GAM predicts that LaFeCo (Imma, no. 74) (constrained to the ScFeCo lattice) has an electronic density of states near the Fermi level (within about 0.2 eV) of 1.262 states/eV per atom, a spin polarisation of the electronic states near the Fermi level of -59.36 % and a maximum spin magnetic moment on a single atom of 2.215 μ_B.
LDA (VWN) gives A15 trivanadium silicide (Pm-3n, no. 223) an electronic density of states near the Fermi level (within about 0.2 eV) of 1.568 states/eV per atom.
HSE gives NbRuCoPt (Pmmm, no. 47) (+3% isotropic strain within the (001) plane) an electronic density of states near the Fermi level (within about 0.2 eV) of 0.280 states/eV per atom and an average band velocity magnitude at EF of 6.545 10⁵ m/s.
GGA-PBEsol predicts that Al4BN4Sb (R3m, no. 160) has an electronic density of states near the Fermi level (within about 0.2 eV) of 0.106 states/eV per atom.